With PBE+D3(BJ), we obtain for MoNbS4 [P-6m2] a formation energy per atom of -1.09 eV per atom.

Calculations on PbAuO₂ [P6₃/mmc, #194] with revPBE (remark: doubtful: it includes the strain energy of another functional's geometry) yield a formation energy per atom of -0.50 eV per atom.